trigonal In₂AlP₂As (P3m1, No. 156), -1.5% (0001) biaxial strain; PBE; unit-cell edge length a: 4.099 Å; unit cell dimension c: 10.26 Å; calculated density: 4.378 g/cm^3; average nearest-neighbor distance ⟨dNN⟩: 2.478 Å; min. P–1NN distance: 2.372 Å; distance from P to its farthest first-shell neighbor: 2.566 Å
cubic K₂AgFeF₆ (Fm3̄m, No. 225), uniaxially strained by +2% along [111]; LDA+U (remark: not the ground state; doubtful); me*: 7.78 m_e
tetragonal CdZn₃SeTe₃ (P4/mmm, No. 123); PET-OMat-S (machine-learned potential); formation energy per atom: -0.2 eV/atom
monoclinic manganous bromide (C2/m, No. 12); LDA; cell volume per atom: 24 Å³/atom